First-principles data

With HSE06-D3(BJ)//r2SCAN+rVV10, we obtain for the reaction Ge2H5* → GeH2* + GeH3* (decomposition of an adsorbed fragment; the group's GeH3 moves to a surface Ge atom that is three or more bonds from its site, and its Ge atom bonds to a surface Ge atom that is bonded to its site) at the two atoms of one dimer (Ge-Ge2H5 and Ge-H) on otherwise bare Si(001)-2×1 with a single-atomic-layer Ge termination (lateral cell area of 2.36 nm²) (remark: r2SCAN+rVV10 missed its lab check on barriers; a lower path may exist; other bonds change too) an activation barrier of 2.37 eV and an E_a,rev (from an intermediate) of 3.16 eV.

Calculations on wurtzite AlN doped with 33.3% Sb on the cation sites (zero external stress, random alloy modelled by one Al32Sb16N48 SQS) with HSE (remark: not checked against measurements) yield an a-axis length of 3.270 Å and a lattice constant c of 5.337 Å.

Calculations on H interstitial at the (111) intrinsic stacking fault in rhodium (Fm-3m, cubic) with PBEsol on r2SCAN geometries (remark: not checked against measurements) yield a segregation energy at the lowest-energy site in the fault (negative = bound) of 0.030 eV.

With r2SCAN-D4//ωB97X-D3(BJ), we obtain for the gas-phase dissociation NsBu2 → CH3CHNCH(CH3)CH2CH3 + C2H5 (parent molecule: di-sec-butylaminyl radical) (remark: not checked against measurements) a dissociation energy at 0 K of 0.73 eV.

With HSE, we obtain for a vacancy of Si in α-quartz SiO2 (P3221) (charge -1, spin 1/2, about C1 symmetry, nucleus: O with 1 Si at 1.64 Å, with the most spin) (remark: this charge is never the stable one) an a_iso(¹⁷O) of -39.3 MHz, an anisotropic ¹⁷O hyperfine coupling constant b (A∥ = a + 2b) of -132 MHz, a ¹⁷O C_Q of -14.9 MHz, an asymmetry of the EFG tensor of 0.46, a spin density integrated over the atom's Voronoi cell of 0.895 electrons and a spin-up minus spin-down s occupation in the atom's PAW sphere of 0.011 electrons.

Calculations on TiCp(NH)Cl3 adsorbed on N/Ti-terminated TiN(100) with rev-vdW-DF2 (remark: this method missed its lab check) yield a reaction energy of formation from solid titanium and the gases CH4, HCl, NH3 and H2 of -1.87 eV.

Calculations on the gas-phase reaction ZnMe(iBu) → ZnHMe + Me2C=CH2 with transition-state theory on CCSD(T)//PBE0-D3(BJ) (remark: not checked against measurements) yield a decadic logarithm of k∞ in s⁻¹ at a temperature of 200 °C of -6.8, a decadic logarithm of k∞ in s⁻¹ at a temperature of 300 °C of -3.3 and a decadic logarithm of k∞ in s⁻¹ at a temperature of 400 °C of -0.8.

Calculations on gaseous HfCl3(Me-amd) (name: trichloro(N,N'-dimethylacetamidinato)hafnium) with ωB97M-V//ωB97X-D3(BJ) yield a root-mean-square radius of the excess electron's orbital at the optimized anion geometry of 2.0 Å.

Calculations on an isolated neutral Mn–Xe atom pair (ΔE = E_pair − ΣE_atom, lowest electronic state identified) with scalar-relativistic ωB97M-V (remark: not checked against measurements) yield an interaction potential at an internuclear distance of 0.7 Å of 659.5 eV, an interaction potential at an internuclear distance of 0.8 Å of 413.3 eV, an interaction potential at an internuclear distance of 0.9 Å of 267.2 eV, an interaction potential at an internuclear distance of 1 Å of 172.6 eV, an interaction potential at an internuclear distance of 1.1 Å of 113.1 eV and an interaction potential at an internuclear distance of 1.2 Å of 76.80 eV.

Calculations on the gas-phase reaction Ta(NEt)Et3 → Ta(NEt)HEt2 + C2H4 with r2SCAN-D4//PBE0-D3(BJ) (remark: not checked against measurements) yield a 298 K reaction enthalpy of 126.6 kJ/mol.

With rev-vdW-DF2, we obtain for Ge substituting for one Si atom at a depth of 3.3 Å in Ni/Si-terminated NiSi(010) (lattice constants ordered b < a < c) (remark: this method missed its lab check on pure metals) a ΔE_sub (Ge from Ge(s), Si to Si(s)) of 0.46 eV and an E_seg (vs. equivalent site 5.0 Å deep, negative when this site is preferred) of -0.02 eV.

Calculations on the gas-phase reaction Ge(dmae)2 → Ge(dmae) + dmae (dmae: 2-dimethylaminoethoxo) with ωB97M-V//PBE0-D3(BJ) (remark: not checked against measurements) yield a bond dissociation energy at 298 K (as an enthalpy) of 400.6 kJ/mol, a G(products) − G(reactants) at 298 K and 1 bar of 335 kJ/mol, a G(products) − G(reactants) at 500 K and 1 bar of 289 kJ/mol and a G(products) − G(reactants) at 700 K and 1 bar of 243 kJ/mol.

With PBEsol (partly with r2SCAN force constants) + T-matrix and Boltzmann transport, we obtain for Si substituting for Ga in β-gallium oxide (tetrahedral Ga position, defect charge +1, defect conc. 1E20/cm³, carrier–phonon scattering omitted, directional avg.) (remark: the same calculation in r2SCAN missed its lab check on dopants that give free carriers; the defect's scattering is probably a little low) a κ_ph at T = 200 K of 24.1 W m-1 K-1, a κ_ph at T = 400 K of 11.3 W m-1 K-1 and a κ_ph at T = 600 K of 7.47 W m-1 K-1.

With r²SCAN, we obtain for vanadium substituting for Al in wurtzite aluminum nitride (charge state +2) an on-site force constant of V along the softest direction of 33.0 eV/Å², an on-site force constant of V along the intermediate principal axis of 38.6 eV/Å² and an on-site force constant of V along the stiffest direction of 38.6 eV/Å².

With ωB97X-D3(BJ), we obtain for gaseous InCpMe2 (name: (cyclopentadienyl)dimethylindium) a min. In-C distance (centre to ligand) of 2.125 Å, a longest In–C distance from the central atom to a ligand of 3.266 Å, a carbon–indium–carbon angle of 132 °, a smallest C–In–Cp(centroid) angle of 96 ° and a maximum C–In–Cp_cent angle of 132 °.

With r2SCAN+rVV10, we obtain for the band of the wag of NH2 bonded to two Si (one mode per cell) at the reacting site before the step N-MoF5* + NH3 → N-MoF4(NH2)* + HF (earlier: MoF6 binds at N-H and loses F as HF; one surface proton had also moved) on β-Si3N4(0001) with NH2 and NH coverages of 6.0 and 6.0 nm⁻² (A_cell = 1.5 nm²) a participation of the named motion in the band of 79 %.

With LAK on r2SCAN geometries, we obtain for an O atom (neighbours In at 2.06 Å (which has 5 O), In at 2.10 Å (4 O), In at 2.13 Å (6 O); 3.39 Å from the defect) at an O vacancy (charge +1; the missing O was bonded to 3 In and 1 Zn; nearest metals Zn at 1.9 Å, In at 2.1 Å, In at 2.4 Å, In at 2.7 Å and Zn at 3.6 Å) in amorphous In-Ga-Zn-O (In:Ga:Zn = 1:1:2) (remark: a learned potential made the glass; it may ionize in a larger cell; this form is never the stable one in HSE06) a s-like net spin within the atom's PAW radius of 0.006 electrons and a p contribution to the atom's net spin in its projector augmented-wave (PAW) sphere of 0.056 electrons.

With r2SCAN+rVV10, we obtain for wurtzite AlN alloyed with Zn and Ti at 16.7% and 16.7% of the cation sites, respectively ((0001) layer biaxially strained by 0%, one Al32Zn8Ti8N48 quasirandom cell, no configurational averaging) (remark: this method missed its lab check) a kt² of 7.4 %.

Calculations on the Ni_Cu defect 3.6 Å below the Cu(100) surface with BEEF-vdW on rescaled rev-vdW-DF2 geometries (remark: the same calculation in rev-vdW-DF2 missed its lab check on pure metals) yield an energy change on replacing one Cu with Ni (solid Cu and ferromagnetic solid Ni reservoirs) of -0.01 eV and an E_seg (vs. equivalent site 5.4 Å deep, negative when this site is preferred) of 0.01 eV.

Calculations on polar o-HfO2 with 6.25% of the cations replaced by Y and 1.56% of the O sites left vacant as compensation (unstressed, a single quasi-random Hf30Y2O63 supercell, uniform P reversal in which polar and spacer layers trade places) with HSE06 on r2SCAN+rVV10 geometries (remark: not checked against measurements; may be too low, as this method's own top may lie elsewhere; another path to the same state is lower) yield a ΔE_sw (switching barrier) of 53.5 meV per formula unit.

Calculations on a 5-layer stack of InSe in AbbA BccB CaaC AbbA BccB stacking (atomic planes listed from the bottom, A/B/C for anions and a/b/c for cations) with rev-vdW-DF2 with spin-orbit coupling (remark: not checked against measurements) yield a CBM energy at the Γ point referenced to the top-surface vacuum level of -5.066 eV, a fraction of the CBM state localized on layer 1 from the bottom of 16 %, a fraction of the CBM state localized on layer 2 from the bottom of 20 %, a fraction of the CBM state localized on layer 3 from the bottom of 22 %, a fraction of the CBM state localized on layer 4 from the bottom of 22 % and a fraction of the CBM state localized on layer 5 from the bottom of 20 %.

Calculations on interstitial oxygen in amorphous indium gallium zinc oxide (In:Ga:Zn = 4:1:1) (at a site where it rests at charge 0 as a peroxide ion, with O bonded to In at 2.12 Å, Ga at 2.18 Å, and O bonded to Zn at 1.97 Å, In at 2.12 Å, Fermi level at the conduction band minimum, against ½O2) with r²SCAN (remark: a learned potential made the glass; not checked against measurements, and a related check on crystals missed; a single hole may be bound too weakly; one site in one model; includes a lasting rearrangement of the glass; a lower form of another sort isn't counted) yield an E_form, charge state -1 of 0.09 eV.

With r²SCAN, we obtain for O on Te's site at the coherent twin boundary on (111) in CdTe (F-43m) (a rotation twin, charge 0) a Bader charge on O at the site closest to the fault plane of -1.20 e, a d_min(O–X) at the site nearest the fault plane, X = any neighboring atom of 2.282 Å, a net atomic charge of O from Bader analysis, far from the fault of -1.19 e, a shortest interatomic distance to O at a site far from the fault of 2.279 Å and a relaxation volume far from the fault of -53.2 Å³.

With PBE0-D3(BJ) on r2SCAN+rVV10 geometries, we obtain for the reaction Si-O + H2O → Si-OH + H-O of one molecule with one Si-O bond in amorphous SiOCN with 11% H (modelled as Si40O40N18C10H14) (at one 1.63 Å bond picked as typical, with the attacked Si bonded to 2 O, 1 N and 1 C, and the leaving O to 2 Si at an angle of 126° to the bond) (remark: not checked against measurements; the glass is a bond-switching model) an energy of the pre-reaction complex relative to the gas-phase molecule and the bare glass of -0.74 eV.